## rhombohedral Al10 Mo1 Nb1 (R3̄), -3% uniaxial strain along [0001]
DFT-PBEsol results
average lateral strain: 0.820 %

## tetragonal Ge1 Na2 S4 Sr1 (I4̄2m), -3% uniaxial strain along [001]
DFT-r2SCAN results
average lateral strain: 0.782 %